Formula & Space group & Case & Functional & E$_{f}$ [eV/atom] \\
\hline
CoIrO$_{2}$ & R-3m & - & r²SCAN+U & -0.9 \\
Na$_{2}$TiTaS$_{4}$ & P2/m & - & r²SCAN & -1.4 \\
silver thiophosphate & I-42m & - & r²SCAN & -0.3 \\
NaMg2GeN2 & P21/m & - & r²SCAN+rVV10 & -0.4 \\
Lu$_{3}$Al & Pm-3m & - & r²SCAN & -0.2 \\
BiGaO$_{3}$ & Cmc2$_{1}$ & nonmagnetic calculation & HSE & -1.4 \\
gold oxychloride & P2$_{1}$/c & - & r²SCAN+D4 & -0.3 \\
Ru$_{2}$Ir$_{7}$C & P3m1 & - & r²SCAN & 0.1 \\
Pr$_{4}$Sc$_{5}$Rh$_{7}$O$_{24}$ & P-1 & - & r²SCAN & -2.5 \\
BaRhH$_{2}$ & Cmcm & - & r²SCAN+rVV10 & -0.5 \\
ZrOsH6 & F-43m & - & r²SCAN & -0.3 \\
Sr$_{5}$Sn$_{3}$ & I4/mcm & - & r²SCAN+rVV10 & -0.8 \\